With DFT-r2SCAN, we obtain for Mg on Al's site in zinc-blende AlP [F-43m] a distance between Mg and its nearest neighbor P in the 0 charge state of 2.44 Å and a magnesium displacement from the lattice site in the 0 charge state of 0.08 Å.
With DFT-HSE06, we obtain for interstitial Mg in In4AsP3 [P-43m] (an ordered alloy) a distance between Mg and its nearest neighbor P in the +2 charge state of 2.54 Å.
With DD-RSH-CAM, we obtain for interstitial Mg (Mg<sub>i</sub>) in zinc-blende GaP a distance between Mg and its nearest neighbor P in the +2 charge state of 2.41 Å and a distance between Mg and its nearest neighbor P in the 0 charge state of 2.39 Å.